DFT results

r²SCAN predicts that a pair made of a Lu-for-Hf substitution and an Al-for-Hf substitution in monoclinic HfO2 (#14) has a binding energy of the complex for (Al_Hf-Lu_Hf)^{-2} formed from Al_Hf^{-1} + Lu_Hf^{-1} (> 0 is attractive) of 0.00 eV.